First-principles data

* MgSnO<sub>2</sub> in Cm, no. 8: PBE0@PBE calculated smallest direct gap 3.521 eV